Computed values

Within DFT-r2SCAN, intermetallic LaPt₂Sn₂ [No. 12] is found to have a magnetic moment of 0.00 μB per atom.
In the lab, CaCl2 (Pnnm) shows a formation enthalpy of -190 kcal/mol. Within r2SCAN+rVV10, the calcium chloride CaCl₂ [No. 225] is found to have a formation energy of -2.77 eV per atom.
Within DFT-r2SCAN, the barium platinum silicide Ba₂Pt₄Si [No. 160] is found to have a density of 10.77 g/cm³, a cohesive energy of 5.43 eV/atom and a states at Fermi level of 0.47 per eV per atom.
Within r2SCAN+rVV10, the sodium silver copper oxide Na₂AgCu₃O₆ [No. 12] is found to have a computed band gap of 0.17 eV.
hexagonal BaVSe₃ [No. 194] was studied in DFT-PBE, where its largest atomic moment equals 1.11 μB, its magnetisation equals 0.08 T, its size of the spin polarisation at Fermi level equals 75 % and its lead of parallel spins over the best other order equals 14 meV per magnetic atom.
Within r2SCAN+U, the cadmium manganese oxide CdMn₂O₃ [No. 71] is found to have a magnetic moment of 0.00 μB per atom.
Within r2SCAN+rVV10, the thallium gold sulfide TlAuS [No. 51] is found to have a volume of 25.8 Å³ per atom.
the calcium cadmium iridium oxide Ca₂CdIrO₆ [No. 148] was studied in DFT-r2SCAN, where its magnetic moment equals 0.00 μB per atom.